{"compound": "amorphous organosilicate dielectric (SiCOH) averaging 0.67 methyl groups per silicon atom (simulated as Si27C18O45H54)", "system": "reaction Si-CH3 + HBr → Si-Br + CH4 of one molecule with one Si-CH3 bond, attack on Si bonded to 3 O and 1 C, cleaving one 1.83 Å bond to C that carries 3 H and 1 Si, at 110°, 110° and 113° to that bond, site chosen for low TS energy", "method": "rev-vdW-DF2 on r²SCAN+rVV10 geometries", "remark": "not checked against measurements; the glass is a bond-switching model", "energy of the pre-reaction complex relative to the gas-phase molecule and the bare glass [eV]": -0.30}
{"compound": "hydrogenated amorphous silicon carbonitride (a-SiCN:H, 39 at.% H, Si36N22C28H54 cell)", "system": "reaction Si-H + HF → Si-F + H2 of one molecule with one Si-H bond, reaction at Si having 1 Si–H, 1 Si–N and 2 Si–C bonds, cleaving a representative 1.5 Å bond to H that is coordinated to 1 Si", "method": "r²SCAN on r²SCAN+rVV10 geometries", "remark": "not checked against measurements; the glass is a bond-switching model", "energy of the pre-reaction complex relative to the gas-phase molecule and the bare glass [eV]": -0.23}
{"compound": "densified SiO2 glass", "system": "reaction Si-O + H2O → Si-OH + H-O of one molecule with one Si-O bond, attack at the Si of one SiO4 unit, 1.61 Å bond taken as typical, leaving O shared by 2 Si with a bridging angle of 143°", "method": "PBE0-D3(BJ) on r²SCAN+rVV10 geometries", "remark": "not checked against measurements; the glass is a bond-switching model; other bonds change too", "energy of the pre-reaction complex relative to the gas-phase molecule and the bare glass [eV]": 0.47}
{"compound": "amorphous Si36O75H6 cell representing SiO2 with one OH per six silicon atoms", "system": "reaction Si-O + HF → Si-F + H-O of one molecule with one Si-O bond, attack at the Si of one SiO4 unit, 1.61 Å bond taken as typical, leaving O shared by 2 Si with a bridging angle of 156°", "method": "r²SCAN+rVV10", "remark": "not checked against measurements; the glass is a bond-switching model", "energy of the pre-reaction complex relative to the gas-phase molecule and the bare glass [eV]": -0.25}